Computed values

Compound & System & Functional & Remark & Energy of the segregated solute minus that of the solute on a substitutional site in bulk CoSi$_{2}$ [eV] \\
\hline
Ta substituting for Si at the Σ11 (113)[1-10] symmetric tilt grain boundary in fluorite CoSi2 & substituting on the most open Si site, one solute atom per 0.94 nm² & r2SCAN & not checked against measurements & 0.47 \\